WC gives Cl_O (next to 1 Ti and 2 Zr) in orthorhombic ZrTiO₄ (Pmc2₁) (1 in 16) a total spin moment per cell of 1 Bohr magnetons and a max. atomic spin moment ms of 0.273 Bohr magnetons.

PBE+D3 gives In substituting for Ge in a sheet of SnGeSe4 (25% In) (remark: doubtful) a total spin moment per cell of 0.383 Bohr magnetons and a max. atomic spin moment ms of 0.019 Bohr magnetons.

vdW-DF predicts that neutral Oᵢ in cubic BaSrZrTiO₆ (F4̄3m) (30-atom cell) has a total spin moment per cell of 2 Bohr magnetons and a max. atomic spin moment ms of 1.112 Bohr magnetons.

DFT (PBEsol) gives neutral v_Cl in tetragonal K₂PdCl₄ (P4/mmm) (under +0.75% of biaxial strain in the (001) plane, 28-atom cell) a total spin moment per cell of 1 Bohr magnetons and a max. atomic spin moment ms of 0.512 Bohr magnetons.

DFT-LDA gives Bi_Ge in orthorhombic GeSiO₄ (Cmmm) (1 in 4) (remark: doubtful) a total spin moment per cell of 0.360 Bohr magnetons and a max. atomic spin moment ms of 0.088 Bohr magnetons.

WC predicts that Sb_Si (site 2 of 5) in trigonal SnSi₅C₆ (P3m1) (1 in 20) (remark: doubtful) has a total spin moment per cell of 0.009 Bohr magnetons and a max. atomic spin moment ms of 0.002 Bohr magnetons.

DFT-LDA gives Sc_Mo in hexagonal WMoTe₄ (P6̄m2) (1 in 4) (remark: doubtful) a total spin moment per cell of 0.030 Bohr magnetons and a max. atomic spin moment ms of 0.006 Bohr magnetons.

DFT (PBE) predicts that Co_Ru in orthorhombic RuAl₂ (Fddd) (1 in 8) has a total spin moment per cell of 0.927 Bohr magnetons and a max. atomic spin moment ms of 0.533 Bohr magnetons.

DFT (PBE) gives neutral v_Mg in orthorhombic CaMgAsBr (Pmm2) (32-atom cell) a total spin moment per cell of 2 Bohr magnetons and a max. atomic spin moment ms of 0.330 Bohr magnetons.

HSE06 hybrid DFT gives neutral v_Sc (site 1 of 2) in tetragonal YSc₂InN₄ (I4̄m2) (under -0.75% of biaxial strain in the (001) plane, 40-atom cell) (remark: doubtful) a total spin moment per cell of 0.251 Bohr magnetons and a max. atomic spin moment ms of 0.317 Bohr magnetons.

r2SCAN meta-GGA gives neutral v_P in chalcopyrite MgSiP₂ (32-atom cell) a total spin moment per cell of 1 Bohr magnetons and a max. atomic spin moment ms of 0.124 Bohr magnetons.

DFT (PBEsol) gives neutral Cu_Al in 2H-CuAlO₂ (P6₃/mmc) (32-atom cell) (remark: doubtful: the moment doesn't fit the electron count, so bands are partly filled on this k-mesh) a total spin moment per cell of 1.534 Bohr magnetons and a max. atomic spin moment ms of 0.679 Bohr magnetons.